Computed values

| Crystal | Space group | System | Functional | Remark | Highest-frequency Γ mode without LO–TO splitting [cm^-1] |
|---|---|---|---|---|---|
| Zn2STe | P-4m2 | -2.25% biaxial strain in the (110) plane, other dimensions held | Stillinger-Weber (force field) | without LO-TO splitting | 442 |